DFT results

| Formula | Method | Remark | Result |
|---|---|---|---|
| CaGe contact to Cd2SeTe(110) | r2SCAN with HSE06 band edges | this method failed its lab check | ΦBn -0.46 eV; ΦBp 1.56 eV |
| film of Ag3Hf on HfSiO4 | r²SCAN | a learned potential made the glass | vacuum WF of the gate electrode with the dielectric removed 3.865 eV; unrelaxed work of separation 0.757 J m-2 |
| I-42d CuPN2(100) with a R-3m B(10-11) overlayer | r2SCAN+rVV10 | - | ideal work of separation (W_sep) 3.05 J m-2; shortest nearest-neighbor distance across the interface 1.53 Å; interfacial dipole shift 0.39 eV |
| Fm-3m MgO(100) with a Pnma TiB(001) overlayer | r2SCAN+rVV10 | - | shortest nearest-neighbor distance across the interface 2.04 Å; interfacial dipole shift 1.39 eV |
| P-4m2 Si3Ge(210) [diamond structure (310)] with a R-3m PdCoO2(0001) overlayer | r2SCAN+rVV10 | this method failed a lab check: work of separation | ideal work of separation (W_sep) 4.14 J m-2 |
| R-3 SbI3(0001) with a Fm-3m Pt(111) overlayer | r2SCAN+rVV10 | - | shortest nearest-neighbor distance across the interface 2.66 Å; interfacial dipole shift 1.15 eV |
| R-3m SrCN2(01-12)/P-3m1 CaMg2As2(0001) interface | r2SCAN+rVV10 with HSE06 band edges | - | valence band lineup (film measured from the substrate) -2.98 eV; conduction band lineup (film measured from the substrate) -0.42 eV |
| Fd-3m TiW(110) [bcc (110)] on F-43m BeSe(110) | r2SCAN+rVV10 | this method failed a lab check: work of separation | ideal work of separation (W_sep) 1.98 J m-2 |
| Fd-3m ZnGa2O4(110)/F-43m NbFeSb(110) interface | r2SCAN+rVV10 with HSE06 band edges | - | valence band lineup (film measured from the substrate) -3.12 eV; conduction band lineup (film measured from the substrate) 0.04 eV |
| Pa-3 PdAs2(110) on C2/c MgGeO3(010) | r2SCAN+rVV10 with HSE06 band edges | this method failed a lab check: a barrier's change between two metals on one substrate | ΦBn 0.85 eV; ΦBp 3.74 eV |
| P6/mmm AlB2(10-12) on Fdd2 Sr3As4(010) | r2SCAN+rVV10 with HSE06 band edges | this method failed a lab check: a barrier's change between two metals on one substrate | ΦBn 0.73 eV; ΦBp 0.40 eV |
| junction between BaZrO3 and LaLuO3 (substrate: LaInO3(001)) | a dielectric-dependent hybrid + SOC | - | valence band lineup (first layer measured from the second layer) -0.805 eV; theoretical energy gap of the first layer 5.265 eV; theoretical energy gap of the second layer 6.608 eV |
| bilayer AcTe3 | r2SCAN+rVV10 | - | kn 43.1 GPa/nm; in-plane interlayer spring constant per unit area (k∥) 11.7 GPa/nm; van der Waals gap (nucleus to nucleus) 3.758 Å |
| Cmcm Sr3Sn2O7(100)/P3121 Te(10-10) interface | r2SCAN+rVV10 with HSE06 band edges | - | valence band lineup (film measured from the substrate) -2.40 eV; conduction band lineup (film measured from the substrate) 1.32 eV |
| Pnma HfSi(210) on I4/mcm CuAl2(101) | r2SCAN+rVV10 | - | ideal work of separation (W_sep) 2.28 J m-2; shortest nearest-neighbor distance across the interface 2.37 Å; contact potential difference -0.48 eV |
| junction between Ge and SiGe (Ge content 78.125%) (substrate: Ge(001)) | HSE06 + SOC | - | conduction band lineup (second layer measured from the first layer) -0.039 eV; valence band lineup (first layer measured from the second layer) 0.136 eV; theoretical energy gap of the first layer 0.716 eV; theoretical energy gap of the second layer 0.813 eV |